chalcopyrite CuAlSe2 (space group I-42d), neutral Al-on-Se antisite, 32-atom cell, from the pure elements by PBE+D3(BJ) (remark: doubtful: it includes the strain energy of another functional's geometry) → E_form 3.9 eV
CaMg3H8 (space group Immm), neutral magnesium vacancy defect (VMg) (site 2 of 2), 24-atom host supercell, chemical potentials taken from the elemental phases by DFT (LDA) → E_form 3.5 eV
Cd6S5Te (space group P3m1), neutral Li interstitial, 36-atom cell, from the pure elements by DFT-PBEsol → E_form -0.3 eV
ordered Hf0.5Zr0.5N (space group R-3m), neutral carbon at an interstitial site (C_i), 28-atom host supercell, chemical potentials taken from the elemental phases by DFT-PBEsol → E_form 4.3 eV
In2GeSiO7 (space group Cm), neutral interstitial indium (In_i), 33-atom host supercell, chemical potentials taken from the elemental phases by DFT (LDA) (remark: doubtful: it includes the strain energy of another functional's geometry) → E_form 2.9 eV
ordered Sn0.375Si0.125Ge0.5 (space group P3m1), neutral germanium vacancy defect (VGe) (next to 3 Ge and 1 Si), 32-atom host supercell, chemical potentials taken from the elemental phases by DFT (LDA) → E_form 2.3 eV
MoN (space group P63/mmc), neutral N vacancy, under -0.8% of biaxial strain in the (0001) plane, 32-atom cell, Mo-rich by DFT-PBEsol → E_form 0.5 eV
Bi3Te2Se (space group P3m1), neutral Bi vacancy (site 3 of 6), 36-atom cell, from the pure elements by PBEsol+D3 (remark: doubtful: it includes the strain energy of another functional's geometry) → E_form 2.3 eV
ordered In0.2Al0.8P0.6As0.4 (space group R3m), neutral aluminum antisite on the phosphorus site (AlP) (next to 3 Al and 1 In), 40-atom host supercell, chemical potentials taken from the elemental phases by PET-OMat-S (machine-learned potential) → E_form 3.3 eV
ordered Hf0.75Ti0.25C (space group R-3m), neutral hafnium vacancy defect (VHf) (site 1 of 2), 32-atom host supercell, chemical potentials taken from the elemental phases by PET-OMat-S (machine-learned potential) → E_form 9.1 eV
InAlAsSb (space group Pmm2), neutral As-on-In antisite, 32-atom cell, from the pure elements by PET-OMat-S+D3(BJ) (machine-learned potential) → E_form 1.2 eV
Co2NiAl3 (space group P-3m1), neutral nickel vacancy defect (VNi), 36-atom host supercell, chemical potentials taken from the elemental phases by DFT-PBE → E_form 1.3 eV
HfNb3N4 (space group Imm2), neutral Nb vacancy (site 1 of 2), 32-atom cell, from the pure elements by PET-MAD-S 1.6 (machine-learned potential) → E_form 1.7 eV
Li5TiP3 (space group P-1), neutral Li-on-Ti antisite, 36-atom cell, from the pure elements by MS2 (remark: doubtful: it includes the strain energy of another functional's geometry) → E_form 3.4 eV
LaGaSc2O6 (space group R3), neutral interstitial oxygen (O_i), 40-atom host supercell, chemical potentials taken from the elemental phases by BLYP (remark: doubtful: it includes the strain energy of another functional's geometry) → E_form 1.3 eV
LaTh3Zn2 (space group Fmm2), neutral zinc vacancy defect (VZn), 24-atom host supercell, chemical potentials taken from the elemental phases by DFT (r2SCAN) → E_form 1.3 eV
hcp Re (space group P63/mmc), neutral Re vacancy, 36-atom cell, from the pure elements by DFT-PBE → E_form 3.5 eV
ordered Sn0.5Ge0.5O2 (space group Pmn2_1), neutral tin vacancy defect (VSn), 24-atom host supercell, chemical potentials taken from the elemental phases by rSCAN (remark: doubtful: it includes the strain energy of another functional's geometry) → E_form 12.4 eV
ordered Si0.5Ge0.5 (space group Pmna), neutral interstitial germanium (Ge_i), 32-atom supercell at -3% equibiaxial strain parallel to (001), Ge-rich growth conditions by PET-MAD-S 1.6 (machine-learned potential) → E_form 4.7 eV
ordered K0.5Rb0.5Au (space group Fm-3m), neutral gold vacancy defect (VAu), 32-atom host supercell, chemical potentials taken from the elemental phases by PBE+D3 (remark: doubtful: it includes the strain energy of another functional's geometry) → E_form 0.0 eV
ordered Al0.5In1.5S3 (space group R3), neutral hydrogen at an interstitial site (H_i), 30-atom host supercell, chemical potentials taken from the elemental phases by PBE+D4 (remark: doubtful: it includes the strain energy of another functional's geometry) → E_form 1.1 eV
YIn2N3 (space group P-3m1), neutral N vacancy (next to 6 In), 24-atom cell, from the pure elements by MACE-MPA-0 (machine-learned potential) → E_form 0.8 eV
PbWO4 (lead tungstate) (space group C2/c), neutral tungsten vacancy defect (VW), 24-atom host supercell, chemical potentials taken from the elemental phases by DFT (LDA) (remark: doubtful) → E_form 13.6 eV
WMo2S3Se3 (space group Cm), neutral sulfur vacancy defect (VS) (site 1 of 3), 27-atom host supercell, chemical potentials taken from the elemental phases by SevenNet-0+D3(BJ) (machine-learned potential) → E_form 3.2 eV